Computed values

| crystal | space group | case | experiment | theory | remark | result |
|---|---|---|---|---|---|---|
| Al3Ga3WO12 | R3 | - | - | optB86b-vdW | - | direction-averaged hole mass m_h (harmonic mean) 2.253 mₑ |
| ilmenite-type MgSnO3 | R-3 | - | - | r²SCAN | - | direction-averaged hole mass m_h (harmonic mean) 1.849 mₑ |
| InGaAsP | Cm | (010)-plane biaxial strain: -3%, cell clamped out of plane | - | PBEsol | - | direction-averaged hole mass m_h (harmonic mean) 0.121 mₑ; energy difference ΔE with respect to the unstrained lattice 24.03 meV/atom; ⟨σ_∥⟩ (tension positive) -5.572 GPa |
| ZrPtGe | F-43m | - | - | PBE | - | direction-averaged hole mass m_h (harmonic mean) 0.375 mₑ; shear modulus (VRH average) 59.62 GPa; modulus of elasticity (Hill average) 157.3 GPa; C11 203.5 GPa; C12 115.4 GPa |
| WMoSe2Te2 | P3m1 | -1.5% uniaxial strain along [11-20] | - | RPBE | - | direction-averaged hole mass m_h (harmonic mean) 1.259 mₑ |
| GaP | R-3m | - | GaP (F-43m): hole mass 0.6 m_e (weighted average) | PBE | - | direction-averaged hole mass m_h (harmonic mean) 0.234 mₑ |
| Y2Se2Te | I-4m2 | - | - | PBE | - | direction-averaged hole mass m_h (harmonic mean) 1.018 mₑ; C11 65.41 GPa; C12 31.42 GPa; C13 36.50 GPa; C33 97.53 GPa |
| Ga2AlAs3 | C222 | - | - | PBE+D3(BJ) | - | direction-averaged hole mass m_h (harmonic mean) 0.126 mₑ; ΔE relative to the I-4m2 configuration 0.572 meV/atom |
| Pb2STe | Pmm2 | biaxial ε_∥ = +3%, (100) plane | - | PBE | - | direction-averaged hole mass m_h (harmonic mean) 0.145 mₑ |
| CuScSiO4 | I2_12_12_1 | P = 3 GPa | - | r²SCAN | - | direction-averaged hole mass m_h (harmonic mean) 3.356 mₑ |
| alpha-quartz SiO2 | P3221 | +1% biaxial strain in the (0001) plane, other dimensions held | - | PBE | doubtful: the differences between the cells may be largely numerical noise or rounding | direction-averaged hole mass m_h (harmonic mean) 3.266 mₑ |
| Hf2GeSiO8 | Cmm2 | [001]–[100] shear strain: +3.6% | - | r²SCAN | - | direction-averaged hole mass m_h (harmonic mean) 2.036 mₑ; energy difference ΔE with respect to the unstrained lattice 5.418 meV/atom; shearing stress 4.619 GPa |
| SnSi4Ge5 | I-4 | [100] axis strained uniaxially by -1% | - | GFN1-xTB (tight binding) | - | direction-averaged hole mass m_h (harmonic mean) 0.218 mₑ; energy difference ΔE with respect to the unstrained lattice 0.594 meV/atom; uniaxial stress (tension positive) -0.784 GPa |
| Ba2ZrSnO6 | P4/mmm | - | - | PBE | doubtful | direction-averaged hole mass m_h (harmonic mean) 1.152 mₑ |
| Ge8SSe4Te3 | Pm | - | - | r²SCAN | - | direction-averaged hole mass m_h (harmonic mean) 0.261 mₑ |
| LaTeCl | P4/nmm | uniaxial strain ∥ [110]: -3.6%, transverse dimensions constant | - | PBEsol | doubtful: the gap is so narrow that the bands may be inverted | direction-averaged hole mass m_h (harmonic mean) 0.360 mₑ |
| SnGe3Se4 | Pm | - | - | rev-vdW-DF2 | - | direction-averaged hole mass m_h (harmonic mean) 0.414 mₑ |
| H2ZnSO5 | P-1 | biaxial ε_∥ = -1.2%, (100) plane | - | PBEsol | - | direction-averaged hole mass m_h (harmonic mean) 1.983 mₑ; energy difference ΔE with respect to the unstrained lattice 1.612 meV/atom; ⟨σ_∥⟩ (tension positive) -1.733 GPa |
| SnGeSi2O8 | Imm2 | biaxial ε_∥ = -2%, (010) plane | - | r²SCAN | - | direction-averaged hole mass m_h (harmonic mean) 1.363 mₑ |
| Cs2PtC2 | P-3m1 | - | - | PBEsol | doubtful | direction-averaged hole mass m_h (harmonic mean) 0.379 mₑ |
| Zn2SiO4 | I4/mmm | - | - | PBE | doubtful | direction-averaged hole mass m_h (harmonic mean) 1.633 mₑ |
| InAlN2 | P3m1 | +1.5% biaxial strain in the (0001) plane, other dimensions held | - | PBE | - | direction-averaged hole mass m_h (harmonic mean) 0.369 mₑ; energy difference ΔE with respect to the unstrained lattice 6.313 meV/atom; ⟨σ_∥⟩ (tension positive) 4.917 GPa |
| B1 RbBr | - | P = 3 GPa | - | r²SCAN | - | direction-averaged hole mass m_h (harmonic mean) 1.212 mₑ |
| Mg2HgO3 | P-3m1 | - | - | PBEsol | doubtful | direction-averaged hole mass m_h (harmonic mean) 1.017 mₑ |
| Li2TaNbO6 | R-3 | - | - | PBEsol | - | direction-averaged hole mass m_h (harmonic mean) 1.706 mₑ |
| 2H-SiC | P6_3mc | [11-20] axis strained uniaxially by -2.25% | unstrained SiC (phase not stated): hole mass 1 m_e | GFN1-xTB (tight binding) | - | direction-averaged hole mass m_h (harmonic mean) 1.060 mₑ; energy difference ΔE with respect to the unstrained lattice 6.469 meV/atom; uniaxial stress (tension positive) -8.173 GPa |
| PbSiC2 | P3m1 | - | - | LDA | - | direction-averaged hole mass m_h (harmonic mean) 0.435 mₑ; shear modulus (VRH average) 115.7 GPa; modulus of elasticity (Hill average) 279.9 GPa; C11 326.8 GPa; C12 90.38 GPa |
| MgTa2O6 | P42/mnm | at 16 GPa | - | GLLB-SC | - | direction-averaged hole mass m_h (harmonic mean) 1.769 mₑ |
| HgBe3S2Se2 | Pmm2 | +2% biaxial strain in the (010) plane | - | LDA | - | direction-averaged hole mass m_h (harmonic mean) 0.616 mₑ; energy difference ΔE with respect to the unstrained lattice 6.890 meV/atom; ⟨σ_∥⟩ (tension positive) 3.292 GPa |
| AlB2N3 | Cmcm | - | - | rev-vdW-DF2 | doubtful | direction-averaged hole mass m_h (harmonic mean) 1.012 mₑ |
| Zr2TiGeO8 | Cm | - | - | PBEsol | doubtful | direction-averaged hole mass m_h (harmonic mean) 7.560 mₑ |
| K6NbVSe8 | R3 | - | - | PBEsol | - | direction-averaged hole mass m_h (harmonic mean) 1.077 mₑ |